Q: What does MACE-MPA-0 (machine-learned potential) give for C4 Ge1 Si6 Sn1 in P1, No. 1 (remark: doubtful: the cell and its end members may not have kept one structure)?
A: The energy of mixing from Si3C2Ge and Si3C2Sn in the P21 structure is 6.017 meV/atom.